First-principles data

[r2SCAN+rVV10] HCOOH adsorbed on α-cristobalite SiO2(101) with 4.9 F per nm², coverage 0.61 per nm², intact: shortest H···F hydrogen-bond distance (adsorbate O-H donor) = 1.99 Å, largest adsorption-induced change in C-O bond length = -0.012 Å, largest adsorption-induced change in O-H bond length = 0.003 Å, largest adsorption-induced change in C-H bond length = -0.001 Å